First-principles data

| Formula | System | Theory | Remark | EA (bulk band edge, mean of both faces) [eV] |
|---|---|---|---|---|
| isolated slab with 6 metal-atom layers built from bulk P21/c ZrO2 in the (100) orientation | with 2 HF taken up on each face per 28 Å² cell | one-shot HSE06 on r²SCAN+rVV10 orbitals and geometries | not checked against measurements; sensitive to the arrangement of H; the k-mesh can miss a band edge | 3.35 |
| freestanding (100)-oriented antipolar Pbca HfO2 thin film with a thickness of 6 cation layers | indexed on a 10.0 × 5.2 × 5.0 Å cell, with 1 × (O replaced by 2 F) on each face per 26 Å² cell | one-shot HSE06 on r²SCAN+rVV10 orbitals and geometries | not checked against measurements; the k-mesh can miss a band edge | 3.79 |